DFT results

Formula	Space group	System	Method	Formation energy [eV per atom]	expt.
ThSiSe	I4/mmm	-	r2SCAN	-1.35	-
Ra2P2S6	P31m	no spin	r2SCAN+rVV10	-1.35	-
Mg2InAlO5	Cmcm	-	r2SCAN	-2.70	-
Cs9K3Fe2W4O24	P-3m1	-	r2SCAN+U	-2.02	-
BiNi2ScO6	R3	-	HSE06	-1.73	-
YPt2GaSi	P4/nmm	-	r2SCAN	-1.14	-
Ti36N43	R3	-	r2SCAN	-1.77	-
MnFe3As4	Pm	-	r2SCAN	-0.15	-
PbCu16Be7Ge8Te32	P-4	-	HSEsol	-0.24	-
Pd3SnGeSb	Pnma	-	r2SCAN	-0.41	-
Co3NiSi10	P-3m1	-	r2SCAN	-0.31	-
Zn2InNbN4	Pmn21	-	r2SCAN+rVV10	-0.54	-
Co3NiPt5	I4mm	-	r2SCAN	-0.14	-
TaMo5HTe6I2	P31	-	r2SCAN	-0.33	-
Zn2TiO4	Imma	-	HSE06	-2.23	Zn2TiO4 (Fd-3m): formation enthalpy -1650 kJ/mol (298 K)
La3ScNi4	Pm	-	r2SCAN	-0.28	-
RbLuO2	R-3m	-	r2SCAN	-2.95	-
KBaPdTaO6	F-43m	-	r2SCAN+rVV10	-2.29	-
NiSc2HfO6	R3	-	r2SCAN+U	-3.33	-
Sc4C3	R-3m	-	r2SCAN+rVV10	-0.54	-
GdLuScH3O3	Imm2	-	HSE06	-2.29	-
NiAg2In6	P-3m1	-	PBEsol	-0.07	-
MnPdTeO6	P-31c	-	HSE06	-1.01	-
InAl2Sb3	C222	-	r2SCAN+rVV10	-0.22	-